DFT results

We ran DD-r2SCAN + one-dimensional multiphonon theory with HSE06 coupling on boron at an interstitial site in C (space group Fd-3m) (spin-polarized, total moment 0 μB at charge state +1 and 1 μB at charge state 0, not the lowest-energy structure but a metastable one at charge state +1) (remark: other routes probably dominate; such values missed their lab check badly, and real capture can be far faster) and found that its σ<sub>p</sub> (direct multiphonon, 300 K, q = 0) is 4.4e-23 cm².
When the reaction Si-H* + Mn(iPr-amd)2 → Si-Mn(iPr-amd)* + HiPr-amd (ligand exchange on a hydrogen-ended surface; iPr-amd = N,N'-diisopropylacetamidinato) on Si(100) (2×1) surface with two H per dimer, one on each dimer atom (in-plane supercell area 1.18 nm²) is calculated with rev-vdW-DF2//r2SCAN+rVV10 (remark: not checked against measurements), the energetic span of the reaction path, desorption included (largest rise from any state to a later one) is 1.48 eV.
When oxygen-site fluorine in wurtzite BeO (space group P6<sub>3</sub>mc) (charge -1, atom: Be with 3 O at 1.65 to 1.67 Å and 3 Be at 2.06 to 2.17 Å, 2.8 Å from the defect) is calculated with r2SCAN ΔSCF (remark: such values missed their lab check, which had only other elements), the Be 1s core-level binding energy shift from the defect-free crystal is -2.14 eV.
When one impact of a neutral 35 eV Ar atom on reconstructed β-Si<sub>3</sub>N<sub>4</sub>(0001) surface, free of adsorbates (0° incidence, aimed 0.1 Å from the midpoint of the widest opening between the uppermost atoms, line of flight 0.24 Å from a N atom lying 1.7 Å beneath the top and 1.54 Å from a Si atom lying 1.9 Å beneath the top, T<sub>slab</sub> = 0 K, depths below the topmost host atom (negative above)) is calculated with r2SCAN molecular dynamics (remark: one trajectory, not a mean), the distance of the incident particle from the nearest target atom 1 fs into the simulation is 3.39 Å, the distance of the incident particle from the nearest target atom 6 fs into the simulation is 2.74 Å, the distance of the incident particle from the nearest target atom 11.1 fs into the simulation is 2.12 Å, the distance of the incident particle from the nearest target atom 16.6 fs into the simulation is 1.65 Å, the distance of the incident particle from the nearest target atom 17.9 fs into the simulation is 1.62 Å and the distance of the incident particle from the nearest target atom 25.7 fs into the simulation is 1.82 Å.
When interstitial O in amorphous In-Zn oxide (In:Zn = 1:1) (mean over sites) is calculated with HSE06 (relaxed in HSE06) + transition-state theory with r2SCAN prefactors (remark: a learned potential made the glass; not checked against measurements; it may sooner change its charge at most sites; a lower hop is often missed), the decimal logarithm of the lowest-barrier hop rate per second for the O–O dimer bond shifting to another pair of O, charge 0, at 100 °C is -7.4, the decimal logarithm of the lowest-barrier hop rate per second for the O–O dimer bond shifting to another pair of O, charge 0, at 250 °C is -1.5 and the decimal logarithm of the lowest-barrier hop rate per second for the O–O dimer bond shifting to another pair of O, charge 0, at 400 °C is 1.7.
We ran r2SCAN meta-GGA on an O atom (bonded to 3 In and 1 Ga; 3.11 Å from the defect) at an O vacancy holding one H (charge +1; as H on metal; the missing O was bonded to 1 In, 1 Ga and 1 Zn; nearest metals In at 1.7 Å, Zn at 2.1 Å, Ga at 2.4 Å, In at 3.2 Å and In at 3.4 Å) in a-In–Ga–Zn–O with cation ratio In:Ga:Zn = 2:3:1 (remark: such values missed their lab check; a learned potential made the glass; includes a lasting rearrangement of the glass; the sign means little, as η is near 1) and found that its ¹⁷O C_Q is 2.41 MHz and its EFG asymmetry parameter η is 0.99.
We ran r2SCAN+rVV10//rev-vdW-DF2 on the surface reaction HCOOH* → HCO* + OH* on Mo(321) precovered with 2.4 (Cp)/nm² (slab cell with a surface area of 1.67 nm²) (remark: the same calculation in rev-vdW-DF2 missed its lab check on clean surfaces' barriers; the layer has a lower arrangement that the search missed; the clean surface's cell may differ in width) and found that its transition-state destabilization relative to the clean surface, both energies referenced to the gas (positive = less stable) is 0.03 eV.
When the reaction NH2N(CH3)2(g) → NH2* + N(CH3)2* (dissociative adsorption; NH2 goes to the Ga rest atom and N(CH3)2 to the Ga adatom) at an adatom and the nearest rest atom (bare Ga and bare Ga) on clean GaN(0001) with a 2×2 Ga-adatom reconstruction (in-plane supercell area 1.05 nm²) is calculated with rev-vdW-DF2//r2SCAN+rVV10 (remark: r2SCAN+rVV10 missed its lab check on barriers), the activation barrier from the adsorbed state is 0.81 eV, the E<sub>TS</sub> relative to separated reactants is -0.56 eV and the backward reaction barrier is 2.59 eV.